An ordered monolayer of the phosphonic acid C11H25O3P (R-PO(OH)2 → RPO3H* + ½ H2, R = undecyl) on Cu(111) (clean surface) (3.64 molecules per nm², 1 per cell) was studied in rev-vdW-DF2 (remark: this kind of calculation missed its lab check; such tilts were far too large), where its off-normal tilt of the molecular chains equals 53 °.